Calculated properties

## GaZn2Zr2Ge in #187
optPBE-vdW results
heat of formation: -0.43 eV/atom